Simulation summary

tetragonal BaMoO3 [P4/mmm] / r2SCAN+U / Mo NQCC (absolute value): 1.39 MHz / highest pure quadrupole resonance frequency of molybdenum: 0.418 MHz